Simulation summary

compound & system & theory & remark & result \\
\hline
(000$\bar{1}$) face of 4H-SiC with one hydrogen atom bonded to every surface carbon atom & etch step (*Si)3CH + HF(g) + HF(g) → (*Si)3CF + HF(g) + H2(g) (HF replacing H, with a second HF as the proton's relay), 0.98 nm² cell & rev-vdW-DF2//r2SCAN+rVV10 & not checked against measurements; on the hexagonally stacked one of this polytype's two terraces & co-adsorption energy of both molecules before reaction (negative if bound) -0.50 eV; reaction energy (from the separated reactants to the separated products) 1.25 eV \\
amorphous indium zinc oxide with an atomic In:Zn ratio of 1:3 & O atom (bonded to 1 In and 3 Zn at 2.00 to 2.08 Å), defect-free, quenched sample 7 & r2SCAN with semicore states & such values missed their lab check; a learned potential made the glass; the sign means little, as η is near 1 & quadrupole coupling C_Q of ¹⁷O -1.75 MHz \\